formula	symmetry	method	width of hyperbolic range [eV]	mean interband ε2 from 800 to 2500 nm
La3N2Cl	P6_3/mmc	r²SCAN	0.41	16
ordered MgIn0.5Ga0.5	P4/mmm	r²SCAN	0.05	21
CoNi2Zn	Pmmm	r²SCAN	0.00	39
Ni-Pt-Ga compound NiPtGa4	P4/mmm	r²SCAN	0.00	33
Mg2Ni	I4/mcm	r²SCAN	0.00	26
La-Mg compound La4Mg3	I4/mmm	r²SCAN	0.00	47
PdLaPO	P4/nmm	r²SCAN	1.29	2.7
Sc-Hf-Pd compound Sc3HfPd4	R-3m	r²SCAN	0.00	20
Ca2IrInN (calcium iridium indium nitride)	P4/mmm	r²SCAN	0.00	18
Sr-Mg-Pd compound Sr4Mg3Pd2	C2/m	r²SCAN	0.00	34
Ca-Sc-Pt compound Ca3ScPt4	P4/mmm	r²SCAN	0.00	43
Mg-Ir-Ga compound Mg2IrGa6	P-3m1	r²SCAN	0.00	48
Sc5N4 (scandium nitride)	R-3m	r²SCAN	0.00	19
Sr5Pt2In	I4/mcm	r²SCAN	0.00	26
BaPdAg2Ga4	R-3m	r²SCAN	0.00	30
La2Rh3ZnGe4	P-4m2	r²SCAN	0.00	36